compound & symmetry & case & functional & remark & surface energy [J/m²] \\
\hline
(1 1 1)-oriented β-plumbous fluoride surface & - & 13.6 Å slab & LDA & doubtful: it includes the strain energy of another functional's geometry & 0.34 \\
(11$\bar{2}$0)-oriented Cd$_{2}$NF surface & R$\bar{3}$m, #166 & 6.9 Å slab & AM05 & - & 1.09 \\
(11$\bar{2}$0)-oriented copper gallium ditelluride surface & R$\bar{3}$m, #166 & 8.1 Å slab & PET-OMat-S (machine-learned potential) & - & 0.28 \\
(10$\bar{1}$1)-oriented beryllium difluoride surface & P6$_{2}$22, #180 & 6.6 Å slab & r2SCAN & - & 0.66 \\
Fe3Co2Ni & P4/mmm & (110) surface, 6.1 Å film & MEAM (force field) & - & 2.25 \\
(11$\bar{2}$0)-oriented Sn$_{2}$GeSeTe$_{2}$ surface & P3m1, #156 & 8.7 Å slab & PBEsol & doubtful: it includes the strain energy of another functional's geometry & 0.37 \\
(1 0 0)-oriented TiZrSi$_{2}$ surface & Pmn2$_{1}$, #31 & 7.5 Å slab & LDA & doubtful: it includes the strain energy of another functional's geometry & 2.16 \\
(1 0 0)-oriented Zr$_{2}$SiGe surface & Pmn2$_{1}$, #31 & 3.8 Å slab & PBEsol & - & 1.94 \\
B20 MnSi & P213 & (001) surface, 6.8 Å film & LDA & doubtful: it includes the strain energy of another functional's geometry & 2.52 \\
(1 1 0)-oriented niobium monoarsenide surface & I4$_{1}$md, #109 & 7.3 Å slab & LDA & - & 2.30 \\
(0 1 0)-oriented NbTaC$_{2}$ surface & R$\bar{3}$m, #166 & 9.4 Å slab & r2SCAN & - & 3.29 \\
(1 0 0)-oriented CoFeB$_{2}$ surface & I$\bar{4}$m2, #119 & 7.3 Å slab & MACE-MPA-0 (machine-learned potential) & - & 2.73 \\
(1 0 0)-oriented FeSeS surface & Pmn2$_{1}$, #31 & 5.2 Å slab & PBEsol & doubtful & 1.44 \\
(1 0 0)-oriented Al$_{3}$Cu$_{4}$ surface & C2/m, #12 & 8.4 Å slab & PW91 & doubtful: it includes the strain energy of another functional's geometry & 1.49 \\
(11$\bar{2}$0)-oriented In$_{2}$AsSb surface & P3m1, #156 & 8.9 Å slab & RPBE & doubtful: it includes the strain energy of another functional's geometry & 0.21 \\
(0001)-oriented ilmenite-type zinc tin trioxide surface & - & 19.1 Å slab & PBE & - & 0.34 \\